Computed values

DD-PBE0 on HSE06 geometries gives interstitial N in monoclinic ZrO2 (space group P21/c) (charge 0, spin 1/2, about C1 symmetry, nucleus: Zr with 7 O at 2.08 to 2.32 Å and 1 N at 2.22 Å, 2.22 Å from the atom with the most spin) (remark: this charge is never the stable one; the isotropic part lacks core polarization) an axial ⁹¹Zr hyperfine coupling b (A∥ = a + 2b) of -0.20 MHz.